Calculated properties

rev-vdW-DF2 predicts that orthorhombic Al1 P1 S4 in I222, No. 23 ((001) plane strained biaxially by +1.6%) has a strain energy of 2.130 meV/atom and an average in-plane stress (tensile positive) of 0.925 GPa.
Stillinger-Weber (force field) predicts that trigonal ordered ZnS0.5Te0.5 in P3m1, No. 156 ((11-20) plane strained biaxially by -0.75%) has a strain energy of 1.249 meV/atom and an average in-plane stress (tensile positive) of -1.100 GPa.
LDA predicts that orthorhombic BaTiO3 (uniaxially strained by +0.75% along [001]) has a strain energy of 0.491 meV/atom and a tension-positive uniaxial stress of 1.693 GPa.
PET-OMat-S (machine-learned potential) predicts that cubic MnAl intermetallic in Pm-3m, No. 221 ([110], [001] shear strain component = +1.5%) has a strain energy of 1.017 meV/atom and a shear stress of 1.747 GPa.